DFT results

1. Pd10SeS7 (P1): HSEsol computed band gap 0.00 eV
2. Sn2SiSe3S (Cm), Cm order with 33% unlike pairs: DFT-LDA computed band gap 0.48 eV